Simulation summary

monoclinic Pt4SSe4Te3 [#6] by HSE06+D3(BJ) => density of electronic states g(E) within roughly 0.4 eV on either side of the Fermi level 0.232 states/eV per atom